We ran hybrid DFT (HSE06) on W on Zr's site in HfZrO4 (space group P-1) (an ordered alloy) and found that its minimum W–O interatomic distance in charge state -1 is 2.04 Å and its magnitude of the W displacement from its lattice site for defect charge -1 is 0.11 Å.